First-principles data

crystal  case  theory  remark  ΔE_diss(0 K) [eV]
the gas-phase dissociation Ni(EtCp) → Ni + EtCp  -  PBE0-D3(BJ)//ωB97X-D3(BJ)  not checked against measurements  2.57
gas-phase TeO2(OH) fragmentation yielding TeO2 and OH  -  r²SCAN-D4//ωB97X-D3(BJ)  not checked against measurements  1.61
CHF2CF2CHF + H channel of gas-phase CHF2CF2CH2F dissociation  parent molecule: 1,1,2,2,3-pentafluoropropane  r²SCAN-D4//ωB97X-D3(BJ)  not checked against measurements  4.04
gas-phase dissociation MoCp(allyl)(CO)2 → MoCp(allyl)(CO) + CO  -  ωB97M-V//ωB97X-D3(BJ)  not checked against measurements; far from the other functionals; a ground state's spin is unsure  1.89
the gas-phase dissociation ScCl2(NEtMe) → ScCl2 + NEtMe  -  B2GP-PLYP-D3(BJ)//ωB97X-D3(BJ)  not checked against measurements  4.09
gas-phase dissociation MoCl(NMe2) → MoCl + NMe2  -  r²SCAN-D4//ωB97X-D3(BJ)  not checked against measurements  2.90
the gas-phase dissociation CrO2H(OiPr) → Cr(O)H(OiPr) + O  -  r²SCAN-D4//ωB97X-D3(BJ)  not checked against measurements; the double hybrid and the other functionals disagree  5.39
gas-phase dissociation Ru(MeCp)(NH2) → Ru(MeCp) + NH2  -  ωB97M-V//ωB97X-D3(BJ)  not checked against measurements  3.94
ZrCl2 + O channel of gas-phase ZrOCl2 dissociation  -  CCSD(T)//ωB97X-D3(BJ)  not checked against measurements  7.71
NbS + S channel of gas-phase NbS2 dissociation  -  PBE0-D3(BJ)//ωB97X-D3(BJ)  not checked against measurements  4.87
Ir(CO)3 + Cl channel of gas-phase IrCl(CO)3 dissociation  -  PBE0-D3(BJ)//ωB97X-D3(BJ)  not checked against measurements  3.93
the gas-phase dissociation B(O)Me → BO + CH3  -  PBE0-D3(BJ)//ωB97X-D3(BJ)  not checked against measurements  4.86
the gas-phase dissociation Nb(NtBu)Br → Nb(NtBu) + Br  -  r²SCAN-D4//ωB97X-D3(BJ)  not checked against measurements  4.13
gas-phase dissociation Ir(C4H6) → Ir + 1,3-C4H6  ligand: butadiene  ωB97M-V//ωB97X-D3(BJ)  not checked against measurements; includes a large, rough spin-orbit shift  2.00
gas-phase dissociation Ge(OH)(dmap) → Ge(OH) + dmap  dmap: 1-dimethylamino-2-propoxo  PBE0-D3(BJ)//ωB97X-D3(BJ)  not checked against measurements  4.23
gas-phase dissociation tBu-dad → (CH3)2CNCHCHNC(CH3)3 + CH3  parent molecule: 1,4-di-tert-butyl-1,4-diazabutadiene  r²SCAN-D4//ωB97X-D3(BJ)  not checked against measurements  2.34